Simulation summary

crystal  space group  case  measured  theory  result
MoO6Pb3  C2/m, no. 12  -  -  DFT-r2SCAN  energy at which optical absorption first reaches 10 per micrometre 2.272 eV; optical reflectivity at a wavelength of 589 nm 30.56 %; refractive index n (λ = 589 nm) 3.456; extinction coefficient at 589 nm 0.231; refractive index n (λ = 193 nm) 1.902; extinction coefficient at 193 nm 1.241
BiCsHIn  P3m1, no. 156  +2% (0001) biaxial strain, out-of-plane dimension fixed  -  DFT-PBEsol  energy at which optical absorption first reaches 10 per micrometre 1.361 eV; optical reflectivity at a wavelength of 589 nm 37.82 %; refractive index n (λ = 589 nm) 3.626; extinction coefficient at 589 nm 1.388; refractive index n (λ = 193 nm) 0.672; extinction coefficient at 193 nm 1.326
Cl3Ge  R-3, no. 148  -  -  GW (G0W0@HSE06)  energy at which optical absorption first reaches 10 per micrometre 7.059 eV; extinction coefficient at 589 nm 0.000
Cs3F6In  I4/mmm, no. 139  fixed Cs3TlF6 cell  -  DFT-PBEsol  energy at which optical absorption first reaches 10 per micrometre 6.121 eV; optical reflectivity at a wavelength of 589 nm 4.647 %; refractive index n (λ = 589 nm) 1.550; extinction coefficient at 589 nm 0.000; refractive index n (λ = 193 nm) 1.837; extinction coefficient at 193 nm 0.227
Kr  Im-3m  -  Kr (solid, Fm-3m): refractive index 1.367 (at 589 nm, 67 K)  r²SCAN+D3(BJ)  energy at which optical absorption first reaches 10 per micrometre 8.715 eV; optical reflectivity at a wavelength of 589 nm 3.288 %; refractive index n (λ = 589 nm) 1.443; extinction coefficient at 589 nm 0.000; refractive index n (λ = 193 nm) 1.553; extinction coefficient at 193 nm 0.000
AgGaS2  R3m, no. 160  -  AgGaS2 (chalcopyrite, I-42d): refractive index 2.4  DFT-r2SCAN  energy at which optical absorption first reaches 10 per micrometre 2.636 eV; optical reflectivity at a wavelength of 589 nm 28.19 %; refractive index n (λ = 589 nm) 3.248; extinction coefficient at 589 nm 0.212; refractive index n (λ = 193 nm) 2.486; extinction coefficient at 193 nm 1.896
InN3W  Pmc21, no. 26  -  -  DFT-HSE06  energy at which optical absorption first reaches 10 per micrometre 2.538 eV; optical reflectivity at a wavelength of 589 nm 34.81 %; refractive index n (λ = 589 nm) 3.872; extinction coefficient at 589 nm 0.151; refractive index n (λ = 193 nm) 2.215; extinction coefficient at 193 nm 1.701
BeO  P42/mnm  +1% biaxial strain in the (100) plane  unstrained BeO (hexagonal, P63mc): refractive index 1.72 (at 589 nm)  mBEEF  energy at which optical absorption first reaches 10 per micrometre 8.992 eV; optical reflectivity at a wavelength of 589 nm 6.031 %; refractive index n (λ = 589 nm) 1.651; extinction coefficient at 589 nm 0.000; refractive index n (λ = 193 nm) 1.770; extinction coefficient at 193 nm 0.000
Te2O3F2  P-1  +3.6% uniaxial strain along [100]  -  r²SCANh  energy at which optical absorption first reaches 10 per micrometre 4.864 eV; optical reflectivity at a wavelength of 589 nm 11.69 %; refractive index n (λ = 589 nm) 2.039; extinction coefficient at 589 nm 0.000; refractive index n (λ = 193 nm) 2.112; extinction coefficient at 193 nm 1.145
Ga5H9  I4mm, no. 107  at p = 1 GPa  -  HSEsol  energy at which optical absorption first reaches 10 per micrometre 3.584 eV; optical reflectivity at a wavelength of 589 nm 15.35 %; refractive index n (λ = 589 nm) 2.288; extinction coefficient at 589 nm 0.000; refractive index n (λ = 193 nm) 1.927; extinction coefficient at 193 nm 1.485
AgBaPS4  I-4, no. 82  -  -  DFT-HSE06  energy at which optical absorption first reaches 10 per micrometre 4.199 eV; optical reflectivity at a wavelength of 589 nm 12.80 %; refractive index n (λ = 589 nm) 2.114; extinction coefficient at 589 nm 0.000; refractive index n (λ = 193 nm) 2.334; extinction coefficient at 193 nm 1.212
AgCdInMgS4  Cm, no. 8  -  -  DFT-r2SCAN  energy at which optical absorption first reaches 10 per micrometre 3.264 eV; optical reflectivity at a wavelength of 589 nm 18.13 %; refractive index n (λ = 589 nm) 2.470; extinction coefficient at 589 nm 0.168; refractive index n (λ = 193 nm) 2.263; extinction coefficient at 193 nm 1.345
AgBa2F2LiTe2  P-4m2, no. 115  applied [001]–[100] shear of +4.5%  -  evGW@r²SCAN  energy at which optical absorption first reaches 10 per micrometre 4.303 eV; optical reflectivity at a wavelength of 589 nm 14.87 %; refractive index n (λ = 589 nm) 2.255; extinction coefficient at 589 nm 0.000; refractive index n (λ = 193 nm) 2.346; extinction coefficient at 193 nm 1.945
Hf3O9Pb2Sn  Cmmm, no. 65  -  -  mTASK  energy at which optical absorption first reaches 10 per micrometre 4.394 eV; optical reflectivity at a wavelength of 589 nm 15.49 %; refractive index n (λ = 589 nm) 2.298; extinction coefficient at 589 nm 0.000; refractive index n (λ = 193 nm) 2.528; extinction coefficient at 193 nm 1.147
SrCu2GeSe4  P3221  on the lattice of SrCu2GeS4  -  DFT-PBEsol  energy at which optical absorption first reaches 10 per micrometre 1.698 eV; optical reflectivity at a wavelength of 589 nm 36.49 %; refractive index n (λ = 589 nm) 3.640; extinction coefficient at 589 nm 1.182; refractive index n (λ = 193 nm) 1.978; extinction coefficient at 193 nm 1.954
4H-S2Sn  -  -  S2Sn (P-3m1): refractive index 2.85 (at 589 nm, middle principal value)  rev-vdW-DF2  energy at which optical absorption first reaches 10 per micrometre 2.053 eV; optical reflectivity at a wavelength of 589 nm 32.86 %; refractive index n (λ = 589 nm) 3.605; extinction coefficient at 589 nm 0.521; refractive index n (λ = 193 nm) 1.908; extinction coefficient at 193 nm 2.814
AlCuS2  Fdd2, no. 43  -  AlCuS2 (chalcopyrite, I-42d): refractive index 2.4  DFT-r2SCAN  energy at which optical absorption first reaches 10 per micrometre 3.422 eV; optical reflectivity at a wavelength of 589 nm 20.70 %; refractive index n (λ = 589 nm) 2.669; extinction coefficient at 589 nm 0.000; refractive index n (λ = 193 nm) 2.738
CeNiGe  P63/mmc  -  -  TASK  energy at which optical absorption first reaches 10 per micrometre 0.498 eV; optical reflectivity at a wavelength of 589 nm 53.80 %; refractive index n (λ = 589 nm) 3.054; extinction coefficient at 589 nm 3.164; refractive index n (λ = 193 nm) 1.968; extinction coefficient at 193 nm 1.988
Mg2N4SiSn  I-42m, no. 121  uniaxial strain ε = +1% along [001]  -  DFT-r2SCAN  energy at which optical absorption first reaches 10 per micrometre 3.859 eV; optical reflectivity at a wavelength of 589 nm 16.31 %; refractive index n (λ = 589 nm) 2.355; extinction coefficient at 589 nm 0.000; refractive index n (λ = 193 nm) 2.282; extinction coefficient at 193 nm 1.028
pyrite-type GeN2  Pa-3, no. 205  uniaxial strain ε = -2% along [111]  -  r²SCANh  energy at which optical absorption first reaches 10 per micrometre 4.964 eV; optical reflectivity at a wavelength of 589 nm 18.01 %; refractive index n (λ = 589 nm) 2.475; extinction coefficient at 589 nm 0.000; refractive index n (λ = 193 nm) 3.172; extinction coefficient at 193 nm 0.487
Li3AsO4  P-43n  -  -  DFT-HSE06  energy at which optical absorption first reaches 10 per micrometre 6.877 eV; optical reflectivity at a wavelength of 589 nm 5.955 %; refractive index n (λ = 589 nm) 1.646; extinction coefficient at 589 nm 0.000; refractive index n (λ = 193 nm) 1.938; extinction coefficient at 193 nm 0.002
Ba2OTe  P4/nmm, no. 129  -3% (001) biaxial strain, out-of-plane dimension fixed  -  DFT-r2SCAN  energy at which optical absorption first reaches 10 per micrometre 3.231 eV; optical reflectivity at a wavelength of 589 nm 18.32 %; refractive index n (λ = 589 nm) 2.496; extinction coefficient at 589 nm 0.006; refractive index n (λ = 193 nm) 2.162; extinction coefficient at 193 nm 1.641
ThTlLiSe3  Cmcm  -  -  DFT-r2SCAN  energy at which optical absorption first reaches 10 per micrometre 3.180 eV; optical reflectivity at a wavelength of 589 nm 23.40 %; refractive index n (λ = 589 nm) 2.874; extinction coefficient at 589 nm 0.000; refractive index n (λ = 193 nm) 1.196; extinction coefficient at 193 nm 1.837
CdGeO5Sc2  P3m1, no. 156  -  -  r²SCAN+rVV10  energy at which optical absorption first reaches 10 per micrometre 2.523 eV; optical reflectivity at a wavelength of 589 nm 21.06 %; refractive index n (λ = 589 nm) 2.696; extinction coefficient at 589 nm 0.000; refractive index n (λ = 193 nm) 2.305; extinction coefficient at 193 nm 1.305
cubic double perovskite AlO6Sr2Ta  -  -  -  DFT-r2SCAN  energy at which optical absorption first reaches 10 per micrometre 4.863 eV; optical reflectivity at a wavelength of 589 nm 12.63 %; refractive index n (λ = 589 nm) 2.103; extinction coefficient at 589 nm 0.000; refractive index n (λ = 193 nm) 1.638
Sr8SnPbO12  R-3  -1% uniaxial strain along [11-20]  -  DFT-HSE06  energy at which optical absorption first reaches 10 per micrometre 4.497 eV; optical reflectivity at a wavelength of 589 nm 10.07 %; refractive index n (λ = 589 nm) 1.930; extinction coefficient at 589 nm 0.000; refractive index n (λ = 193 nm) 2.363; extinction coefficient at 193 nm 0.448
MoSe2  P-6m2, no. 187  at p = 2 GPa  MoSe2 (P63/mmc) at ambient pressure: refractive index 4.22  r²SCAN+rVV10  energy at which optical absorption first reaches 10 per micrometre 1.785 eV; optical reflectivity at a wavelength of 589 nm 43.72 %; refractive index n (λ = 589 nm) 4.752; extinction coefficient at 589 nm 0.830; refractive index n (λ = 193 nm) 1.445; extinction coefficient at 193 nm 2.325
Ag2CoCs2MgS4  C222, no. 21  -  -  DFT-HSE06  energy at which optical absorption first reaches 10 per micrometre 3.908 eV; optical reflectivity at a wavelength of 589 nm 13.17 %; refractive index n (λ = 589 nm) 2.139; extinction coefficient at 589 nm 0.000; refractive index n (λ = 193 nm) 2.039; extinction coefficient at 193 nm 1.370
BeAg2SiTe3S  P1  -  -  DFT-PBEsol  energy at which optical absorption first reaches 10 per micrometre 1.855 eV; optical reflectivity at a wavelength of 589 nm 38.02 %; refractive index n (λ = 589 nm) 3.836; extinction coefficient at 589 nm 1.170; refractive index n (λ = 193 nm) 1.616; extinction coefficient at 193 nm 2.005
CSi  P3m1, no. 156  uniaxial strain ε = -1% along [1-100]  unstrained CSi (phase not stated): refractive index 2.654  EV93  energy at which optical absorption first reaches 10 per micrometre 4.769 eV; optical reflectivity at a wavelength of 589 nm 21.40 %; refractive index n (λ = 589 nm) 2.722; extinction coefficient at 589 nm 0.000; refractive index n (λ = 193 nm) 3.957; extinction coefficient at 193 nm 1.545
AgLaPbSe3  P21/m, no. 11  -  -  DFT-PBEsol  energy at which optical absorption first reaches 10 per micrometre 2.035 eV; optical reflectivity at a wavelength of 589 nm 40.86 %; refractive index n (λ = 589 nm) 4.462; extinction coefficient at 589 nm 0.587; refractive index n (λ = 193 nm) 1.424; extinction coefficient at 193 nm 1.864
Ge2Li2Se3  C2/m, no. 12  -  -  DFT-PBEsol  energy at which optical absorption first reaches 10 per micrometre 1.463 eV; optical reflectivity at a wavelength of 589 nm 48.61 %; refractive index n (λ = 589 nm) 4.431; extinction coefficient at 589 nm 2.234; refractive index n (λ = 193 nm) 1.338; extinction coefficient at 193 nm 1.770